Simulation summary

PBEsol gives W2CuNi in P4/mmm a calculated bandgap energy of 0.0 eV.

HSE06+D3(BJ) gives VS2 in R-3m, no. 166 (-1.6% biaxial strain in the (0001) plane) a calculated bandgap energy of 0.0 eV.

HSE06 predicts that CsVTe3 in C222_1, no. 20 has a calculated bandgap energy of 0.0 eV.

HSE06 gives Tl2PdCl3Br in Amm2, no. 38 a calculated bandgap energy of 2.3 eV.